Calculated properties

Task: estimate the PBEsol result for rhombohedral GaO$_{3}$Ti (space group #161).
Answer: E$_{f}$ -2.35 eV per atom